DFT results

BaCu2(PO4)2·H2O (No. 19) | r2SCAN shifted to the HSE06 gap | zero-frequency electronic refractive index 1.73 | high-frequency dielectric constant 2.98 | n at 589 nm 1.76 | Δn(λ → ∞) 0.009 | double refraction for 589 nm light 0.010 | Abbe number Vd 31
Li7P3S11 (P-1) | r2SCAN shifted to the HSE06 gap | zero-frequency electronic refractive index 2.09 | high-frequency dielectric constant 4.37 | n at 589 nm 2.16 | Δn(λ → ∞) 0.034 | double refraction for 589 nm light 0.040 | Abbe number Vd 21
C25H34O3 (P1) | r2SCAN+rVV10 shifted to the HSE06 gap | zero-frequency electronic refractive index 1.66 | high-frequency dielectric constant 2.74 | n at 589 nm 1.68 | Δn(λ → ∞) 0.090 | double refraction for 589 nm light 0.100 | Abbe number Vd 40
CsPbI2Br (No. 140) | r2SCAN+rVV10 shifted to the HSE06 gap | zero-frequency electronic refractive index 2.21 | high-frequency dielectric constant 4.86 | n at 589 nm 2.51 | Δn(λ → ∞) 0.131 | double refraction for 589 nm light 0.235 | photon energy hν at the 1 per micron onset of direct absorption 2.19 eV